First-principles data

PBE+D3 predicts that In<sub>4</sub>GaP<sub>5</sub> in No. 160 has a calculated widest gap near the Fermi level of 0.635 eV and a calculated gap between filled and empty levels of 0.635 eV. In experiments on Ga0.2In0.8P (alloy, F-43m), the band gap is 1.54 eV (single crystal, 300 K, direct, absorption). RPBE predicts that vanadium(III) nitride(10-10) in No. 194 (d<sub>slab</sub> = 9.5 Å) has a work function of 3.87 eV. In the lab, VN (Fm-3m) shows a work function of 3.56 eV. r2SCAN gives CsRb<sub>3</sub>Na<sub>2</sub>O<sub>6</sub> in No. 25 a volume of 20.5 Å³ per atom. PBEsol gives Hf<sub>2</sub>TiC<sub>3</sub> in No. 164 (remark: without LO-TO splitting) a top optical phonon of 693 cm⁻¹.